Calculated properties

C24H20N2O10Pb2 (space group P-1, No. 2) was studied in r²SCAN + SOC, where its SOC-induced valence-band spin splitting equals 0.00 meV, its VB spin-splitting coefficient α equals 0.00 eV Å, its spin splitting of the conduction band equals 0.00 meV and its SOC-induced spin-splitting parameter α (conduction band) equals 0.00 eV Å. YbBeF4 (space group P21/c) was studied in r²SCAN + SOC, where its SOC-induced valence-band spin splitting equals 0.00 meV, its VB spin-splitting coefficient α equals 0.00 eV Å, its spin splitting of the conduction band equals 0.00 meV and its SOC-induced spin-splitting parameter α (conduction band) equals 0.00 eV Å. Within r²SCAN + SOC, BaSnH2Cl8 (space group P-1, No. 2) is found to have a SOC-induced valence-band spin splitting of 0.00 meV, a VB spin-splitting coefficient α of 0.00 eV Å, a spin splitting of the conduction band of 0.00 meV and a SOC-induced spin-splitting parameter α (conduction band) of 0.00 eV Å. C9H12BrN3O4S (space group P-1, No. 2) was studied in r²SCAN + SOC, where its SOC-induced valence-band spin splitting equals 0.00 meV, its VB spin-splitting coefficient α equals 0.00 eV Å, its spin splitting of the conduction band equals 0.00 meV and its SOC-induced spin-splitting parameter α (conduction band) equals 0.00 eV Å. Sr(IO3)2 (strontium iodate) (space group P-1, No. 2) was studied in r²SCAN + SOC, where its SOC-induced valence-band spin splitting equals 0.00 meV, its VB spin-splitting coefficient α equals 0.00 eV Å, its spin splitting of the conduction band equals 0.00 meV and its SOC-induced spin-splitting parameter α (conduction band) equals 0.00 eV Å. Within r²SCAN + SOC, Ba3CdTi2O8 (space group P-3m1, No. 164) is found to have a SOC-induced valence-band spin splitting of 0.00 meV, a VB spin-splitting coefficient α of 0.00 eV Å, a spin splitting of the conduction band of 0.00 meV and a SOC-induced spin-splitting parameter α (conduction band) of 0.00 eV Å. Mg2TeSe (space group P3m1) was studied in r²SCAN + SOC, where its SOC-induced valence-band spin splitting equals 0.00 meV and its spin splitting of the conduction band equals 0.00 meV. ordered NaI0.8Cl0.2 (space group I4/mmm, No. 139) was studied in r²SCAN + SOC, where its SOC-induced valence-band spin splitting equals 0.00 meV, its VB spin-splitting coefficient α equals 0.00 eV Å, its spin splitting of the conduction band equals 0.00 meV and its SOC-induced spin-splitting parameter α (conduction band) equals 0.00 eV Å. Within r²SCAN + SOC, Ba2Se3 (space group C2/m) is found to have a SOC-induced valence-band spin splitting of 0.00 meV, a VB spin-splitting coefficient α of 0.00 eV Å, a spin splitting of the conduction band of 0.00 meV and a SOC-induced spin-splitting parameter α (conduction band) of 0.00 eV Å. Rb2MoO2F4 (space group Ama2) was studied in r²SCAN + SOC, where its SOC-induced valence-band spin splitting equals 0.00 meV and its spin splitting of the conduction band equals 3 meV. Within r²SCAN + SOC, PbCeBr6 (space group R-3) is found to have a SOC-induced valence-band spin splitting of 0.00 meV, a VB spin-splitting coefficient α of 0.00 eV Å, a spin splitting of the conduction band of 0.00 meV and a SOC-induced spin-splitting parameter α (conduction band) of 0.00 eV Å. Within r²SCAN + SOC, PbBi6O4(PO4)4 (space group P-1, No. 2) is found to have a SOC-induced valence-band spin splitting of 0.00 meV, a VB spin-splitting coefficient α of 0.00 eV Å, a spin splitting of the conduction band of 0.00 meV and a SOC-induced spin-splitting parameter α (conduction band) of 0.00 eV Å. Within r²SCAN + SOC, Rb4B9S9 (space group P-1) is found to have a SOC-induced valence-band spin splitting of 0.00 meV, a VB spin-splitting coefficient α of 0.00 eV Å, a spin splitting of the conduction band of 0.00 meV and a SOC-induced spin-splitting parameter α (conduction band) of 0.00 eV Å. KCu3Te2 (space group C2/m, No. 12) was studied in r²SCAN + SOC, where its SOC-induced valence-band spin splitting equals 0.00 meV, its VB spin-splitting coefficient α equals 0.00 eV Å, its spin splitting of the conduction band equals 0.00 meV and its SOC-induced spin-splitting parameter α (conduction band) equals 0.00 eV Å. Nb2Rh2GaSb (space group I-42d, No. 122) was studied in r²SCAN + SOC, where its SOC-induced valence-band spin splitting equals 0.00 meV, its VB spin-splitting coefficient α equals 0.06 eV Å, its spin splitting of the conduction band equals 0.00 meV and its SOC-induced spin-splitting parameter α (conduction band) equals 0.07 eV Å. Within r²SCAN + SOC, C16H20S2Si2 (space group P21/c) is found to have a SOC-induced valence-band spin splitting of 0.00 meV, a VB spin-splitting coefficient α of 0.00 eV Å, a spin splitting of the conduction band of 0.00 meV and a SOC-induced spin-splitting parameter α (conduction band) of 0.00 eV Å. ordered AgTe0.5Se0.5S (space group Cc, No. 9) was studied in r²SCAN + SOC, where its SOC-induced valence-band spin splitting equals 27 meV, its VB spin-splitting coefficient α equals 0.08 eV Å, its spin splitting of the conduction band equals 49 meV and its SOC-induced spin-splitting parameter α (conduction band) equals 0.29 eV Å. lanarkite (monobasic lead sulfate) was studied in r²SCAN + SOC, where its SOC-induced valence-band spin splitting equals 0.00 meV, its VB spin-splitting coefficient α equals 0.00 eV Å, its spin splitting of the conduction band equals 0.00 meV and its SOC-induced spin-splitting parameter α (conduction band) equals 0.00 eV Å. Within r²SCAN + SOC, C10H14N2O3 (space group P-1, No. 2) is found to have a SOC-induced valence-band spin splitting of 0.00 meV, a VB spin-splitting coefficient α of 0.00 eV Å, a spin splitting of the conduction band of 0.00 meV and a SOC-induced spin-splitting parameter α (conduction band) of 0.00 eV Å. KAgPdF6 (space group P312) was studied in r²SCAN + SOC, where its SOC-induced valence-band spin splitting equals 40 meV and its spin splitting of the conduction band equals 17 meV. Cs2LiCl3 (space group Cmcm, No. 63) was studied in r²SCAN + SOC, where its SOC-induced valence-band spin splitting equals 0.00 meV, its VB spin-splitting coefficient α equals 0.00 eV Å, its spin splitting of the conduction band equals 0.00 meV and its SOC-induced spin-splitting parameter α (conduction band) equals 0.00 eV Å. Rb2BeTiSe4 (space group Fddd, No. 70) was studied in r²SCAN + SOC, where its SOC-induced valence-band spin splitting equals 0.00 meV, its VB spin-splitting coefficient α equals 0.00 eV Å, its spin splitting of the conduction band equals 0.00 meV and its SOC-induced spin-splitting parameter α (conduction band) equals 0.00 eV Å. Within r²SCAN + SOC, In2ClF (space group P21/m) is found to have a SOC-induced valence-band spin splitting of 0.00 meV, a VB spin-splitting coefficient α of 0.00 eV Å, a spin splitting of the conduction band of 0.00 meV and a SOC-induced spin-splitting parameter α (conduction band) of 0.00 eV Å. MgGa2Se4 (magnesium gallium selenide) (space group P-42m, No. 111) was studied in r²SCAN + SOC, where its SOC-induced valence-band spin splitting equals 0.00 meV, its VB spin-splitting coefficient α equals 0.07 eV Å, its spin splitting of the conduction band equals 0.00 meV and its SOC-induced spin-splitting parameter α (conduction band) equals 0.09 eV Å. Within r²SCAN + SOC, NaSn2SbBr8 (space group P2/m, No. 10) is found to have a SOC-induced valence-band spin splitting of 0.00 meV, a VB spin-splitting coefficient α of 0.00 eV Å, a spin splitting of the conduction band of 0.00 meV and a SOC-induced spin-splitting parameter α (conduction band) of 0.00 eV Å. Within r²SCAN + SOC, K3BN2 (space group R-3c, No. 167) is found to have a SOC-induced valence-band spin splitting of 0.00 meV, a VB spin-splitting coefficient α of 0.00 eV Å, a spin splitting of the conduction band of 0.00 meV and a SOC-induced spin-splitting parameter α (conduction band) of 0.00 eV Å. PbPtF6 (space group R-3m) was studied in r²SCAN + SOC, where its SOC-induced valence-band spin splitting equals 0.00 meV, its VB spin-splitting coefficient α equals 0.00 eV Å, its spin splitting of the conduction band equals 0.00 meV and its SOC-induced spin-splitting parameter α (conduction band) equals 0.00 eV Å. Within r²SCAN + SOC, SrCaMgSbP (space group Cmc2_1, No. 36) is found to have a SOC-induced valence-band spin splitting of 27 meV, a VB spin-splitting coefficient α of 0.67 eV Å and a spin splitting of the conduction band of 0.00 meV. BaGa4Se7 (space group Pmn21) was studied in r²SCAN + SOC, where its SOC-induced valence-band spin splitting equals 0.00 meV, its VB spin-splitting coefficient α equals 0.05 eV Å, its spin splitting of the conduction band equals 6 meV and its SOC-induced spin-splitting parameter α (conduction band) equals 0.09 eV Å. Within r²SCAN + SOC, La2Sb2O7 (space group P1, No. 1) is found to have a SOC-induced valence-band spin splitting of 6 meV, a VB spin-splitting coefficient α of 0.06 eV Å, a spin splitting of the conduction band of 0.00 meV and a SOC-induced spin-splitting parameter α (conduction band) of 0.10 eV Å. Within r²SCAN + SOC, BaZrF6 (barium hexafluorozirconate) (space group R-3m, No. 166) is found to have a SOC-induced valence-band spin splitting of 0.00 meV, a VB spin-splitting coefficient α of 0.00 eV Å, a spin splitting of the conduction band of 0.00 meV and a SOC-induced spin-splitting parameter α (conduction band) of 0.00 eV Å. Within r²SCAN + SOC, RbTl(SO4)2 (space group R32, No. 155) is found to have a SOC-induced valence-band spin splitting of 19 meV and a spin splitting of the conduction band of 0.00 meV.